Computed values

Task: estimate the r2SCAN+SOC result for a neutral Sr vacancy in SrCa2Au [P4/mmm, no. 123] (32-atom cell).
Answer: DOS within ~0.4 eV of E_F 0.875 states/eV per atom

Q: What does HSE06 give for a Cd substitutional on Pd (next to 6 Ag, 4 Pd and 2 Sn) in Pd3Ag2Sn [C2/m, no. 12] (1 in 18)?
A: The DOS within ~0.4 eV of E_F is 0.251 states/eV per atom.

Q: What does optB88-vdW give for an Ag substitutional on Rh in Y3RhSi3 [P-1, no. 2] (1 in 4)?
A: The DOS within ~0.4 eV of E_F is 0.589 states/eV per atom.

Task: estimate the PBEsol result for Ni substituting for Cu (4-fold site) in Sr3Cu9Al2 [C2/m] (1 in 18).
Answer: DOS within ~0.4 eV of E_F 0.444 states/eV per atom